DFT results

At the optB86b-vdW level, a heterobilayer of ZrSSe over SnS2, stacked AbC AcB, with atomic planes Se, Zr, S from the bottom up in the upper layer (bottom-up stacking notation, uppercase anions, strained into a commensurate 1×1 cell) (remark: not checked against measurements) shows an out-of-plane potential difference (top minus bottom, in vacuum) of 126.3 mV, a rigid-layer shear (C) mode frequency of 15.6 cm⁻¹ and an out-of-plane rigid-layer mode frequency of 33.6 cm⁻¹.